Formula  Case  Method  Remark  Unrelaxed binding energy of H (cost of removal as a neutral atom, all atoms fixed) [eV]
H/Si(111) (initially one H atop each surface Si) with 2.6 × 10¹⁴ cm⁻² of added HCl  recoil ejection of H from the surface, kick along the outward normal to the H atom, which has 1 H-Si bond to the surface and lies 0.70 Å below the highest atom, 1.15 nm² cell at 0 K  HSE06 on r2SCAN geometries  the same calculation in r2SCAN missed its lab check on differences between elements' cohesive energies  3.59